compound & symmetry & case & method & remark & result \\
\hline
a-InGaZnO4 at a low density of 5.53 g/cm³ & - & O atom (bonded to 3 In; to 4 In without the defect; 2.52 Å from the defect) at an O vacancy holding two H (charge 0; as two H on metals; the missing O was bonded to 3 In and 1 Ga; nearest metals Ga at 1.9 Å, In at 2.3 Å, In at 2.4 Å, In at 2.8 Å and Zn at 3.3 Å) & LAK on r2SCAN geometries & such values missed their lab check; a learned potential made the glass; includes a lasting rearrangement of the glass & quadrupole coupling C_Q of ¹⁷O -3.88 MHz \\
reaction Ni(iPr-amd)2* → Ni(CH3CH(CH3)NC(CH2)NCH(CH3)CH3)(iPr-amd)* + H* on Ni/Si-terminated NiSi(111) precovered with 0.6 iPr-amd per nm² & - & 1.54 nm² cell, iPr-amd: N,N'-diisopropylacetamidinate & harmonic transition-state theory on RPBE//rev-vdW-DF2 & may be too fast, as any rise to the separated fragments isn't counted & log10 of the reaction probability per collision from the gas (300 °C, if the layer doesn't block it) -36.8 \\
monoclinic (P21/c) Hf0.75Zr0.25O2 with Ge on 6.25% of the cation sites & - & stress-free, one quasi-random Hf23Zr7Ge2O64 cell & r2SCAN+rVV10 & - & effective coordination number of Ge 5.6; mean bond length of Ge 1.924 Å; effective coordination number of Hf 6.5; mean bond length of Hf 2.119 Å; effective coordination number of Zr 6.6; mean bond length of Zr 2.128 Å \\
zinc-blende GaP & F-43m, cubic & tin at the phosphorus position (SnP), charge 0, spin 1/2, about C1 symmetry, nucleus: P with 4 Ga at 2.35 to 2.37 Å, 3.84 Å from the atom with the most spin & DD-PBE0 on HSE06 geometries & the isotropic part lacks core polarization & isotropic ³¹P hyperfine coupling a 29.5 MHz; axial ³¹P hyperfine coupling b (A∥ = a + 2b) 16.6 MHz \\
Cl elimination from adsorbed SiH3Cl to adsorbed SiH3 on Si-terminated RhSi(011) (MnP-type, lattice axes b < a < c) carrying 10.1 F/nm² & - & 1.58 nm² cell & rev-vdW-DF2 & this method missed its lab check on clean surfaces' barriers; the surface itself rearranges; the layer rearranges into a lower form than its reference; an adsorbed state may be short-lived; the layer has a lower arrangement that the search missed; the barrier may be too high, as the path starts above the reactants' lowest state; counts from the reactant's rearranged layer; the top may be too high, as its layer is in a higher form than the reactant's; may include a further rebuilding of the surface; a lower path, on which other bonds change too, may exist; DFT didn't follow the whole path & activation barrier from the adsorbed reactant 3.40 eV \\
β-Ga2O3 & - & germanium–titanium defect pair (GeGa–TiGa), charge +1, spin 1/2, on the Ga site with 4 O at a mean 1.84 Å and the Ga site with 6 O at a mean 2.00 Å, about C1 symmetry, nucleus: O with 2 Ga at 1.82 to 1.94 Å and 1 Ti at 2.00 Å, 2.0 Å from the atom with the most spin & DD-PBE0 on HSE06 geometries & - & isotropic ¹⁷O hyperfine coupling a 5.07 MHz; axial ¹⁷O hyperfine coupling b (A∥ = a + 2b) -2.29 MHz; quadrupole coupling eQVzz/h of ¹⁷O -4.05 MHz; net spin on the atom (in its Voronoi cell) 0.020 electrons \\
surface Al(CH3)2Cl splitting into Al(CH3)Cl and CH3, all adsorbed, on Al/Ni-terminated NiAl(110) precovered with 3.2 CH2CHCH2 per nm² & - & 0.94 nm² cell & RPBE//rev-vdW-DF2 & the barrier may be too high, as the path starts above the reactants' lowest state; the saddle has no imaginary mode on a rigid slab & energy of the transition state relative to the gas-phase reactant 1.21 eV; energy of the transition state less that on the clean surface, both relative to the gas 1.15 eV \\
amorphous In-Ga-Zn-O (In:Ga:Zn = 3:2:1) & - & O atom (bonded to 2 In, 1 Ga and 1 Zn at 1.87 to 2.23 Å), defect-free, quenched sample 5 & LAK on r2SCAN geometries & such values missed their lab check; a learned potential made the glass & quadrupole coupling C_Q of ¹⁷O -2.77 MHz \\
non-crystalline In-Ga oxide of metal composition In:Ga = 1:5 & - & O atom (bonded to 1 In and 2 Ga; 2.68 Å from the defect) at an O vacancy (charge +2; the missing O was bonded to 3 Ga; nearest metals Ga at 2.1 Å, Ga at 2.3 Å, Ga at 2.7 Å, Ga at 2.7 Å and Ga at 3.8 Å) & r2SCAN meta-GGA & such values missed their lab check; a learned potential made the glass & quadrupole coupling C_Q of ¹⁷O 4.57 MHz; field-gradient asymmetry η 0.46 \\
regular Si-Si bond with added OH near the interface of Si4O5N2 on Si(001) & - & 1.0 Å into the Si from interface 1 & r2SCAN meta-GGA & one site in one model; this method missed its lab check & O-H bond length (charge state +1) 1.007 Å; harmonic O-H stretch wavenumber (charge state +1) 2930 cm-1; anharmonic O-H stretch wavenumber (charge state +1) 2484 cm-1; harmonic O-D stretch wavenumber (charge state +1) 2133 cm-1; anharmonic O-D stretch wavenumber (charge state +1) 1906 cm-1 \\
pristine surface of amorphous Al2O3 & - & surface O atom (bonded to 2 Al, and to In of the adsorbate; 0.5 Å below the adsorbate-free surface's top heavy atom) beside intact adsorbed InMe3, coverage 0.90 per nm² & r2SCAN ΔSCF on r2SCAN+rVV10 geometries & its lab check passed, but had no case like this; one small patch, and a learned potential made the glass; partly dissociated, with a bond stretched by over 18%; at best metastable, as a reacted form is lower & core-level O 1s binding energy (from the vacuum level of the adsorbate-free surface, calibrated to one measured line) 536.27 eV; core-level O 1s binding-energy shift (relative to the substrate's own line) -0.61 eV; initial-state part of the O 1s shift (relative to the substrate's own line) -0.28 eV; final-state (screening) part of the O 1s shift (relative to the substrate's own line) -0.33 eV \\
gas-phase reaction SnCl2 + H2O2 → Sn(OOH)Cl + HCl & - & - & PBE0-D3(BJ)//ωB97X-D3(BJ) & - & reaction enthalpy at 298 K 55.8 kJ/mol \\
non-crystalline In-Ga oxide of metal composition In:Ga = 1:1 & - & O atom (neighbours Ga at 2.00 Å (which has 5 O), In at 2.09 Å (5 O), In at 2.13 Å (6 O)), defect-free, quenched sample 7 & LAK ΔSCF on r2SCAN geometries & not checked against measurements; a learned potential made the glass & core-level O 1s binding-energy shift (relative to its element's mean in the defect-free film) -0.45 eV \\
anatase TiO2 (I41/amd) with Si on 3.12% of the Ti sites (9.1×10²⁰ cm⁻³) & - & periodic array of neutral dopants, at the undoped r2SCAN lattice, no spin-orbit coupling & r2SCAN meta-GGA & not checked against measurements & band velocity relative to the undoped band's (corrected for the array's band folding, conduction band, at the level that one electron per dopant would reach) 0.96; spectral weight kept by the unfolded band (conduction band, at the level that one electron per dopant would reach) 92 %; share of the band on Si (conduction band, at the level that one electron per dopant would reach) 0.0 %; share of the band on the replaced atom before doping (conduction band, at the level that one electron per dopant would reach) 3.0 % \\
cubic O3Sc2 & Ia-3, cubic & aluminum–fluorine defect pair (AlSc–FO), charge 0, C1 symmetry, atom: the defect's Al, with 5 O and 1 F as neighbours & RPBE at r2SCAN's lattice & - & single-atom (Einstein) wavenumber (stiffest axis, with all other atoms held) 423 cm-1 \\
ScAl7N8 & Cm & B on N's site, an ordered alloy, on the 2a site with 4 Al neighbours at a mean 1.94 Å & DD-RSH-CAM & - & highest stable charge 6 e \\
BOC(CF3)(CHC(CF3)(O)) adsorbed on the Rh(100) surface & - & - & rev-vdW-DF2 & this method missed its lab check & formation energy (against BH3(g), H2O(g), CH4(g), HF(g) and H2(g)) 5.41 eV \\
the reaction MoI4(g) + 4 SiH3N(CH3)2(g) → MoSi2(s) + 4 CH3NCH2(g) + 2 SiI2(g) + 8 H2(g) & - & - & r2SCAN+rVV10//rev-vdW-DF2 & this method missed its lab check, putting depositions too far uphill & electronic reaction energy 6.42 eV; reaction free energy with each gas at 1 bar (200 °C) 0.06 eV; reaction free energy with each gas at 1 bar (300 °C) -1.05 eV; reaction free energy with each gas at 1 bar (400 °C) -2.17 eV \\
tetragonal ordered Mg0.5Zn0.5Se & P-4m2, tetragonal & arsenic at the zinc position (AsZn), an ordered alloy & DD-RSH-CAM & a charge may not be stable & highest stable charge 3 e; lowest stable charge -2 e \\
rutile O2Sn & P4_2/mnm, tetragonal & fluorine–zinc defect pair (FO–ZnSn), charge 0, spin 1/2, about Cs symmetry, nucleus: Sn with 6 O at 2.06 to 2.07 Å, 4.81 Å from the atom with the most spin, mean of 2 alike & HSE06 hybrid DFT & the isotropic part lacks core polarization & principal ¹¹⁹Sn hyperfine value (smallest in size) 10.4 MHz; principal ¹¹⁹Sn hyperfine value (middle in size) 12.7 MHz; principal ¹¹⁹Sn hyperfine value (largest in size) 12.8 MHz \\
diffusion of the Si self-interstitial along the coincidence interface of tetragonal MoSi2(110) with Ti-terminated TiN(111) & - & matched at 4:9 surface cells, rotated by 0.1°, TiN strained by 0.9% and 0.6% & r2SCAN meta-GGA & this method missed its lab check; an idealized interface & segregation energy from the same defect in bulk MoSi2 (negative if bound) -1.71 eV \\
argutite (GeO2) & - & potassium at the germanium position (KGe) & HSE06 hybrid DFT & the host's gap may be too narrow & transition level above valence band (+2/-1) 0.90 eV; transition level below conduction band (+2/-1) 2.88 eV \\
extra O atom at an interstitial site near the amorphous ZrO2/amorphous Al2O3 interface & - & 5.1 Å into the amorphous Al2O3 from interface 2, bonded to 2 O at charge +2, bonded to 3 Al at charge -2 & HSE06 hybrid DFT & one site in one model; the defect moves or rebonds away from this site; not converged with the cell's size; this method missed its lab check; includes rebonding & mass-weighted displacement ΔQ between the charge states (0/-2) 12.3 amu^½ Å \\
InN (P63mc) with S on 6.25% of the N sites (2.0×10²¹ cm⁻³) & - & periodic array of neutral dopants, at the undoped r2SCAN lattice, no spin-orbit coupling & TASK on r2SCAN geometries & the same calculation in HSE06 missed its lab check & calculated change in the band gap on doping (between the host-like band edges) -0.009 eV \\